- Gd2OS2 (P21/c, #14): DFT (PBE) ρ 6.50 g/cm³, energy relative to competing phases 7 meV/atom, cohesive energy of the solid 5.93 eV atom⁻¹
- K3Cu2Mn2F12 (C2/m, #12): r2SCAN meta-GGA mean atomic volume 13.7 Å³ per atom
- NiMnF6 (R-3, #148): r2SCAN+U volume increase of the Li-filled structure relative to the unfilled host 10.8 %, V_avg for Li intercalation 4.42 V, average binding energy of interstitial Li 4.42 eV atom⁻¹, lithium uptake in atoms per formula unit 1, energy above the convex hull of competing phases when fully loaded with lithium 53 meV/atom
- CaFe2S4 (C2/c): r2SCAN meta-GGA mean atomic volume 23.5 Å³ per atom
- K7CuF9 (C2/m, #12): r2SCAN meta-GGA formation energy per atom -2.74 eV atom⁻¹
- NaMg4As3 (R-3m, #166): diffusion Monte Carlo on cohesion (with LDA's fixed nodes) DMC cohesive energy 2.76 eV atom⁻¹
- PtSnTe (Pca21, #29): r2SCAN+rVV10 ρ 10.59 g/cm³, energy relative to competing phases -100 meV/atom, cohesive energy of the solid 4.61 eV atom⁻¹
- RbBi2F7 (C2/m): an optimally tuned hybrid (PBE-based) tuned short-range Fock exchange fraction α 37.0 %, Wannier spread Ω of the orbital used for tuning 0.56 Å²
- Pb2YF7 (Immm, #71): DFT (PBE) formation energy per atom -3.01 eV atom⁻¹
- Cu2WSe4 (I-42m, #121): HSE06, on the structure from HSEsol, of the electrons alone, at long wavelengths n_HSE06 2.499, Δn (HSE06) 0.340
- NaLiSiF6 (P321, #150): r2SCAN meta-GGA formation energy per atom -3.36 eV atom⁻¹
- xenotime YPO4 (I41/amd, #141): a fit to the RPA's screening (on r2SCAN's bands) inverse screening length 1.47 Å⁻¹